DFT results

PBEsol on r2SCAN+rVV10 geometries predicts that a free-standing (001) slab of nonpolar orthorhombic (Pbcn) ZrO₂ with 8 cation layers (bare slab, Miller indices for a 5.0 × 5.6 × 5.2 Å cell) (remark: not checked against measurements; the Pbcn crystal isn't quite a minimum; the film left that phase as it relaxed, and what it became depends on the search) has a slab energy in excess of the bulk crystal divided by the total area of both surfaces of 1.259 J/m^2, an E_rel (reference: bulk monoclinic P21/c) of 436.9 meV per cation and an absolute vacuum-level difference between the two surfaces of 0.00 eV.